First-principles data

SrMn2F6 (space group C2/m) by r2SCAN+U → C46 6.5 GPa